Calculated properties

Ru(C2H5)(CO)2/Ru(10-11) by rev-vdW-DF2 (remark: this method missed its lab check; some starts fell apart, so it may be short-lived) => ΔE_form (ref. Ru(s), CH4(g), H2O(g), H2(g)) 2.82 eV
Al(CH3)3Br/Mo(110) by RPBE//rev-vdW-DF2 (remark: the same calculation in rev-vdW-DF2 missed its lab check; an adsorbate has partly split; a pose with a barely broken bond is lower; some starts fell apart, so it may be short-lived) => ΔE_form (ref. Al(s), HBr(g), CH4(g), H2(g)) 0.43 eV
interstitial oxygen in amorphous InGaZnO4, at a site where it rests at charge 0 as a peroxide ion, with O bonded to Ga at 1.99 Å, Zn at 2.06 Å, In at 2.30 Å, and O bonded to Zn at 1.99 Å, Zn at 2.20 Å, Fermi level at the conduction band minimum, against ½O2 by r2SCAN (remark: a learned potential made the glass; not checked against measurements, and a related check on crystals missed; one site in one model) => E_f (q = -2) -1.29 eV
CH2CCCHCHCH/Rh(211) by r2SCAN+rVV10//rev-vdW-DF2 (remark: the same calculation in rev-vdW-DF2 missed its lab check; the slab's lower magnetic state isn't used) => formation energy w.r.t. CH4(g) + H2(g) 5.59 eV